Computed values

A Zn atom (with a share of the trapped electrons; neighbours O at 1.94 and 1.99 Å; nearest metal Ga at 2.46 Å; 3.83 Å from the defect) at interstitial H (charge -1; as a hydroxyl; nearest metals Zn at 2.7 Å, In at 2.7 Å, Ga at 3.0 Å, Ga at 3.1 Å and In at 3.2 Å) in amorphous InGaZnO4 of low density (5.24 g/cm³) was studied in r²SCAN (remark: not checked against measurements; a learned potential made the glass; metals trap two of the electrons, and in HSE06 such forms are almost never as stable as charge +1; includes a lasting rearrangement of the glass; without the cell's charged background, about 0.2 eV higher per unit of positive charge; with the core hole its sign may differ), where its initial-state chemical shift of the Zn 1s binding energy from its mean in the defect-free film equals 1.36 eV and its initial-state Zn 1s core-level binding energy shift relative to the same atom in the defect-free structure equals 0.70 eV. A Zn atom (bonded to 4 O; 2.78 Å from the defect) at an O vacancy holding one H (charge -1; as H on metal; the missing O was bonded to 2 Ga and 2 Zn; nearest metals Ga at 1.8 Å, Zn at 2.6 Å, Zn at 2.8 Å, Zn at 3.3 Å and Zn at 3.4 Å) in amorphous Ga-Zn oxide (Ga:Zn = 1:2) was studied in r²SCAN (remark: not checked against measurements; a learned potential made the glass; metals trap two of the electrons, and in HSE06 such forms are almost never as stable as charge +1; includes a lasting rearrangement of the glass; without the cell's charged background, about 0.2 eV higher per unit of positive charge; with the core hole its sign may differ), where its initial-state chemical shift of the Zn 1s binding energy from its mean in the defect-free film equals 0.28 eV and its initial-state Zn 1s core-level binding energy shift relative to the same atom in the defect-free structure equals 0.14 eV. A Zn atom (bonded to 5 O; 3.35 Å from the defect) at interstitial H (charge -1; as H on metal; nearest metals Zn at 1.7 Å, In at 1.9 Å, In at 2.8 Å, Zn at 3.0 Å and Zn at 3.2 Å) in amorphous 3:1:2 indium-gallium-zinc oxide was studied in r²SCAN (remark: not checked against measurements; a learned potential made the glass; usually not the lowest form at this charge; includes a lasting rearrangement of the glass; without the cell's charged background, about 0.2 eV higher per unit of positive charge; with the core hole its sign may differ), where its initial-state chemical shift of the Zn 1s binding energy from its mean in the defect-free film equals -0.43 eV and its initial-state Zn 1s core-level binding energy shift relative to the same atom in the defect-free structure equals 0.02 eV. Within r²SCAN, a Zn atom (bonded to 4 O; 3.08 Å from the defect) at an O vacancy (charge 0; the missing O was bonded to 1 Ga and 3 Zn; nearest metals Zn at 2.1 Å, Zn at 2.1 Å, Zn at 2.5 Å, Ga at 2.6 Å and Ga at 3.1 Å) in amorphous In-Ga-Zn oxide (In:Ga:Zn = 1:3:6) (remark: not checked against measurements; a learned potential made the glass; with the core hole its sign may differ) is found to have an initial-state chemical shift of the Zn 1s binding energy from its mean in the defect-free film of 0.12 eV and an initial-state Zn 1s core-level binding energy shift relative to the same atom in the defect-free structure of 0.03 eV. A Zn atom (bonded to 3 O; 3.98 Å from the defect) at interstitial H (charge -1; as a hydroxyl; nearest metals Zn at 2.4 Å, Ga at 2.5 Å, Zn at 2.6 Å, Ga at 2.7 Å and Zn at 2.7 Å) in amorphous 1:2:1 indium-gallium-zinc oxide was studied in r²SCAN (remark: not checked against measurements; a learned potential made the glass; it may ionize in a larger cell; metals trap two of the electrons, and in HSE06 such forms are almost never as stable as charge +1; without the cell's charged background, about 0.2 eV higher per unit of positive charge; with the core hole its sign may differ), where its initial-state chemical shift of the Zn 1s binding energy from its mean in the defect-free film equals 0.70 eV and its initial-state Zn 1s core-level binding energy shift relative to the same atom in the defect-free structure equals -0.04 eV. A Zn atom (bonded to 4 O; 3.95 Å from the defect) at an O vacancy holding two H (charge 0; as two H on metals; the missing O was bonded to 2 In and 2 Ga; nearest metals Ga at 1.7 Å, Ga at 2.2 Å, In at 2.4 Å, In at 2.4 Å and Zn at 3.6 Å) in amorphous 4:2:3 indium-gallium-zinc oxide was studied in r²SCAN (remark: not checked against measurements; a learned potential made the glass; with the core hole its sign may differ), where its initial-state chemical shift of the Zn 1s binding energy from its mean in the defect-free film equals -0.16 eV and its initial-state Zn 1s core-level binding energy shift relative to the same atom in the defect-free structure equals 0.02 eV. Within r²SCAN, a Zn atom (bonded to 4 O; to 5 O without the defect; 2.11 Å from the defect) at an O vacancy (charge +2; the missing O was bonded to 1 In, 1 Ga and 2 Zn; nearest metals Zn at 2.1 Å, Zn at 2.1 Å, In at 2.4 Å, Ga at 2.6 Å and In at 3.0 Å) in amorphous In-Ga-Zn oxide (In:Ga:Zn = 2:1:3) (remark: not checked against measurements; a learned potential made the glass; without the cell's charged background, about 0.2 eV higher per unit of positive charge; with the core hole its sign may differ) is found to have an initial-state chemical shift of the Zn 1s binding energy from its mean in the defect-free film of 0.55 eV and an initial-state Zn 1s core-level binding energy shift relative to the same atom in the defect-free structure of 0.47 eV. A Zn atom (bonded to 4 O; 3.48 Å from the defect) at an O vacancy (charge +2; the missing O was bonded to 1 In, 1 Ga and 1 Zn; nearest metals Zn at 2.3 Å, Ga at 2.7 Å, In at 3.0 Å, In at 3.1 Å and Ga at 3.4 Å) in amorphous 2:1:2 indium-gallium-zinc oxide was studied in r²SCAN (remark: not checked against measurements; a learned potential made the glass; without the cell's charged background, about 0.2 eV higher per unit of positive charge; with the core hole its sign may differ), where its initial-state chemical shift of the Zn 1s binding energy from its mean in the defect-free film equals 0.08 eV and its initial-state Zn 1s core-level binding energy shift relative to the same atom in the defect-free structure equals 0.05 eV. Within r²SCAN, a Zn atom (bonded to 4 O; 2.75 Å from the defect) at interstitial H (charge +1; as a hydroxyl; nearest metals Zn at 2.3 Å, In at 2.7 Å, Zn at 2.7 Å, Zn at 2.8 Å and In at 2.8 Å) in amorphous In-Zn mixed oxide with a molar In-to-Zn ratio of 1:3 (remark: not checked against measurements; a learned potential made the glass; without the cell's charged background, about 0.2 eV higher per unit of positive charge; with the core hole its sign may differ) is found to have an initial-state chemical shift of the Zn 1s binding energy from its mean in the defect-free film of 0.14 eV and an initial-state Zn 1s core-level binding energy shift relative to the same atom in the defect-free structure of 0.22 eV. A Zn atom (bonded to 3 O; 3.33 Å from the defect) at an O vacancy holding one H (charge +1; as H on metal; the missing O was bonded to 4 Zn; nearest metals Zn at 1.7 Å, Zn at 2.1 Å, Zn at 2.7 Å, Zn at 2.7 Å and Ga at 3.2 Å) in amorphous Ga-Zn mixed oxide with a molar Ga-to-Zn ratio of 1:5 was studied in r²SCAN (remark: not checked against measurements; a learned potential made the glass; without the cell's charged background, about 0.2 eV higher per unit of positive charge; with the core hole its sign may differ), where its initial-state chemical shift of the Zn 1s binding energy from its mean in the defect-free film equals 1.05 eV and its initial-state Zn 1s core-level binding energy shift relative to the same atom in the defect-free structure equals 0.02 eV. Within r²SCAN, a Zn atom (bonded to 4 O; 3.97 Å from the defect) at interstitial H (charge +1; as a hydroxyl; nearest metals Zn at 2.4 Å, Zn at 2.6 Å, In at 2.6 Å, In at 2.8 Å and In at 3.0 Å) in amorphous In-Zn mixed oxide with a molar In-to-Zn ratio of 1:1 (remark: not checked against measurements; a learned potential made the glass; without the cell's charged background, about 0.2 eV higher per unit of positive charge; with the core hole its sign may differ) is found to have an initial-state chemical shift of the Zn 1s binding energy from its mean in the defect-free film of 0.10 eV and an initial-state Zn 1s core-level binding energy shift relative to the same atom in the defect-free structure of -0.05 eV. A Zn atom (bonded to 4 O; 3.14 Å from the defect) at an O vacancy holding two H (charge 0; as two H on metals; the missing O was bonded to 1 In, 1 Ga and 1 Zn; nearest metals Zn at 1.9 Å, Ga at 1.9 Å, In at 2.3 Å, Zn at 3.4 Å and Zn at 3.5 Å) in amorphous In-Ga-Zn oxide (In:Ga:Zn = 5:1:6) was studied in r²SCAN (remark: not checked against measurements; a learned potential made the glass; with the core hole its sign may differ), where its initial-state chemical shift of the Zn 1s binding energy from its mean in the defect-free film equals 0.04 eV and its initial-state Zn 1s core-level binding energy shift relative to the same atom in the defect-free structure equals -0.08 eV.